First-principles data

In3GaAsP3 (Pm) was studied in PBE+D3(BJ), where its ΔH_mix relative to In₃GaP₄ (Amm2) and In₃GaAs₄ (Amm2) equals 6.258 meV/atom.